First-principles data

| compound | symmetry | functional | calculated lowest direct bandgap [eV] |
|---|---|---|---|
| Ga2Al2AsP3 | Fmm2 | HSE06@PBE | 2.298 |